Computed values

We ran PBEsol on rescaled r²SCAN geometries on (111) cleavage with Re replacing Ir atoms at the fracture plane in cubic Ir (space group Fm-3m, no. 225) (Γ_Re = 3.91 nm⁻² (1 per 4 primitive 2D cells), cell charge q = 0, cleaved between atomic planes spaced by 2.22 Å) (remark: not checked against measurements) and found that its relaxed work of separation (both faces together) is 5.57 J/m².